First-principles data

Calculations on N substituting for S (N_S) (site 2 of 4) in triclinic ordered HfSSe0.5Te0.5 in No. 1 (1-in-8 replacement) with r²SCAN+D3(BJ) (remark: doubtful) yield a substitution energy of 1.42 eV.
Calculations on tetragonal W2S5O in No. 139 with PBEsol yield a volume of 22.7 Å³/atom.
Calculations on the (11-20) surface of LiCrSe2 in R-3m (7.3 Å film) with PBEsol+U+SOC yield a largest spin moment on one atom of 3.501 μB and a largest orbital moment on one atom, in size of 0.017 μB.
With LAK, we obtain for Sn substituting for vanadium (Sn_V) in 1T-vanadium diselenide (1-in-9 replacement) (remark: not the ground state; doubtful) a density of states within about 0.4 eV of the Fermi level of 0.619 states/eV per atom.